Compound, Symmetry, System, Functional, Result
(001)-oriented Nb3Al2C surface, "P4_132, cubic", 3.5 Å thick, HISS, work function 4.00 eV
BaCuCrTe3, "P2_1/m, monoclinic", -, MS-PBEl, largest spin moment on one atom 3.229 μB
(110)-oriented RhCoZnSn surface, "F-43m, cubic", 8.6 Å thick, PBEsol, density of states within about 0.2 eV of the Fermi level 0.708 states/eV per atom; spin polarisation near the Fermi level -29.06 %; largest spin moment on one atom 0.605 μB
(101)-oriented PtPd2Al surface, "I4/mcm, tetragonal", 8.9 Å thick, mBEEF, computed band gap 0.00 eV